Calculated properties

formula; symmetry; case; functional; remark; result
monoclinic NiMgSi2; P21/m, #11; -; DFT-r2SCAN; -; "shear modulus 49 GPa; Young's modulus 128 GPa"
triclinic Al10Sr5Si14O48; P1, #1; -; DFT-r2SCAN; -; volume 14 Å³ per atom
cubic Li2O (lithium oxide); Fm-3m, #225; neutral Li vacancy (VLi); DFT-r2SCAN; -; change of the net moment by a vacancy 0.00 μB
hexagonal Hf5Ge3; P63/mcm, #193; -; DFT-PBEsol; -; volume 19 Å³ per atom
monoclinic In3AsSe3; Cm, #8; -; r²SCAN+rVV10; -; "shear modulus 17 GPa; Young's modulus 43 GPa"
orthorhombic HgAg2GeS4(100); Pna21, #33; -; DFT-r2SCAN; on (100), next to Hg and S; "barrier to splitting gaseous H2 in r2SCAN 1.131 eV; energy of H2's fragments side by side in r2SCAN 0.42 eV; transition-state energy for splitting H2 in r2SCAN 1.13 eV"
hexagonal Ag4Mg6La(11-21); P-6m2, #187; -; DFT-r2SCAN; -; surface energy 0.9 J/m²
tetragonal PtCo4; I4/m, #87; interstitial H atom (H_i); DFT-r2SCAN; in a cell of 15 atoms; "binding energy of one added H atom -0.43 eV; volume that one added H atom takes up 1.9 Å³"
hexagonal Zr3Sc; P63/mmc, #194; -; DFT-r2SCAN; -; net moment 0.0 μB per atom
monoclinic AlCu2Se3; Cc, #9; -; DFT-HSE06; -; computed band gap 0.0 eV
cubic AlGa3Sb4; P-43m, #215; neutral Al vacancy (VAl); r²SCAN+rVV10; -; change of the net moment by a vacancy 0.00 μB
orthorhombic VCuK2Se4; Fddd, #70; -; DFT-HSE06; -; "computed least direct gap 2.10 eV; computed band gap with spin-orbit coupling 1.91 eV"
Ag2HgSnTe2Se2; C2; -; HSE06 with spin-orbit coupling where it matters, at 300 K; -; density-of-states mass of the holes in HSE06 0.55 mₑ
triclinic TcCd16Si15N32; P1, #1; -; DFT-r2SCAN; -; computed band gap 0.0 eV
monoclinic In3BiS4; Cc, #9; interstitial As atom (As_i); the study of a defect (r²SCAN+rVV10, against HSE06's band edges); -; "defect's formation energy in mid-gap, under the growth that favours it 0.98 eV; interstitial's formation energy in mid-gap, from its element 0.69 eV"
monoclinic ZnBeSi2P4; C2, #5; -; DFT-r2SCAN; -; "density 2.97 g/cm³; cohesive energy 3.94 eV/atom"
wolframite-type gallium tantalate; -; -; DFT-HSE06; -; net moment 0.0 μB per atom
CoSi15(CN2)8N16; P1; -; DFT-r2SCAN; -; bulk modulus 86 GPa
monoclinic GaSrLiN2; C2/m, #12; -; DFT-r2SCAN; -; electronic permittivity by r2SCAN 5.53
tetragonal BeCu2GeS4(001); I-42m, #121; -; DFT-r2SCAN; -; ionization potential 4.7 eV
ZrInAl; I41/amd; -; DFT-PBEsol; -; net moment 0.0 μB per atom
orthorhombic Sc5As4Se(010); Immm, #71; -; DFT-r2SCAN; -; surface energy 0.7 J/m²
scheelite-type yttrium orthovanadate(112); -; on: cation; DFT-r2SCAN; -; adsorption energy of CO on a metal or metalloid ion -0.51 eV
trirutile iron tellurate; -; -; r²SCANh; -; net moment 0.0 μB per atom